Simulation summary

| Formula | System | Method | Result |
|---|---|---|---|
| two-atom system of uncharged Fe and Sn in free space | lowest of the calculated electronic states | scalar-relativistic r2SCAN | HOMO level at 2.2 Å separation -4.48 eV |
| TS of the protolysis NbBr$_5$(g) + N$_2$H$_4$(g) → Nb(NH$_2$NH)Br$_4$(g) + HBr(g) | singlet PES, step 1/2 | ωB97X-D3(BJ) | scissile Nb–Br bond distance 3.72 Å; Mayer bond index of the Nb-Br bond that the reaction cleaves 0.17; scissile H–N bond distance 1.05 Å; Mayer bond index of the H-N bond that the reaction cleaves 0.81; distance between the Nb and N atoms that become bonded in the reaction 2.18 Å; niobium-nitrogen bond order from Mayer analysis for the bond that the reaction forms 1.22 |